{"formula": "hexagonal InGaO3", "sg": "P63/mmc", "case": "carriers: holes, level: amset, length: 16, thickness: 5, oxide: 1, gates: 2, supply: 0.7, off: -8", "xc": "DEVSIM, from AMSET on r2SCAN's bands", "on-current of the p-type transistor [μA/μm]": 274}
{"formula": "La2BiTe", "sg": "I41/amd", "xc": "r2SCAN+rVV10", "density [g/cm³]": 7.28, "energy above competing phases [meV/atom]": -5, "cohesive energy [eV/atom]": 4.98, "states at Fermi level [per eV per atom]": 0.47}
{"formula": "Al2Te3 (aluminum telluride)", "sg": "#9", "xc": "HSE06", "theoretical least direct gap [eV]": 2.24, "expt.": "Al2Te3 (hexagonal, P63mc): band gap 2.3 eV"}
{"formula": "MgHgO2", "sg": "R-3m", "xc": "G0W0 from r2SCAN", "electrons' onset of fast impact ionisation by G0W0 [eV]": 6.26, "theoretical band gap by G0W0, as the ionisation rates use it [eV]": 3.69, "holes' onset of fast impact ionisation by G0W0 [eV]": 6.5, "lifetime of electrons 15 eV above the conduction bottom by G0W0 [fs]": 1.51}